Calculated properties

Ca2MgAl2Si3O12(100) surface in P-1, triclinic, terminated by 2 O (out of Si2O4) over Si2O2 (out of Si2O4) and O, from the bulk band edges | HSE06 | E_vac − E_CBM 2.49 eV